Computed values

## tungsten aluminum nitride (WAl3N2) (Imm2)
DFT (LDA) results
density of states within about 0.2 eV of the Fermi energy: 0.444 states/eV per atom

## ordered Hf0.5Ti0.5Ge (Amm2), +3% biaxial strain parallel to (001)
DFT-PBE results
remark: doubtful
Fermi velocity averaged over the Fermi surface: 3.451 10⁵ m/s